Q: What does r²SCAN+rVV10 give for the reaction Si2H6(g) + Cl* → SiH3* + SiH3Cl(g) (exchange with a surface group; the two bonds swap partners) at a surface Si atom on Cl-covered Si(111) (1.15 nm² cell) (remark: its k-points omit Γ, so the gap may be too wide)?
A: The highest occupied level of the slab (before the step, relative to vacuum) is -6.01 eV, the lowest unoccupied level of the slab (before the step, relative to vacuum) is -4.82 eV, the highest occupied level of the slab (after the step, with any gaseous product gone, relative to vacuum) is -5.84 eV and the lowest unoccupied level of the slab (after the step, with any gaseous product gone, relative to vacuum) is -4.64 eV.

Task: estimate the PBEsol result for Mo_4/1T-SnS₂ (monolayer) (lowest-lying isomer found, unreacted with the support) (remark: the same calculation in r2SCAN+rVV10 missed its lab check; rests on an intact structure that is metastable against reacting with the surface; a cluster reacted with the surface in this method; the flat form isn't level).
Answer: binding energy per atom against isolated adatoms (positive if bound) 0.36 eV, energy to detach one atom as an isolated adatom 2.03 eV, energy per atom relative to the bulk metal 1.75 eV and binding energy per atom against free atoms (positive if bound) 5.37 eV

Q: What does scalar-relativistic MP2 give for an isolated pair of neutral Sb and Hf atoms (lowest electronic state found, classical scattering by the repulsive part of the potential, by centre-of-mass energy) (remark: not checked against measurements)?
A: The momentum-transfer cross section (at 100 eV) is 5.60 Å².

Task: estimate the scalar-relativistic r²SCAN result for an isolated neutral Kr–Hf atom pair (lowest-energy electronic solution found, vs. two non-interacting atoms) (remark: not checked against measurements).
Answer: interaction energy (0.35 Å apart) 8854.1 eV, interaction energy (0.4 Å apart) 6038.2 eV, interaction energy (0.45 Å apart) 4256.8 eV, interaction energy (0.5 Å apart) 3060.9 eV, interaction energy (0.6 Å apart) 1605.2 eV and interaction energy (0.7 Å apart) 897.4 eV